First-principles data

| crystal | case | theory | formation energy [eV] |
|---|---|---|---|
| double perovskite lanthanum zinc titanate | neutral Ti vacancy defect (v_Ti), Ti-rich | DFT-r2SCAN | 14.30 |